## triclinic Ca3IrSn3 [P-1]
AM05 results
DOS near EF (about ±0.4 eV): 0.458 states/eV per atom

## tetragonal CaCo2Sn2(100) slab [I4/mmm], 4.2 Å film
DFT (r2SCAN) results
DOS near EF (about ±0.2 eV): 0.723 states/eV per atom
spin polarization around the Fermi energy: -15.40 %
largest single-site spin moment (m_max): 1.808 μB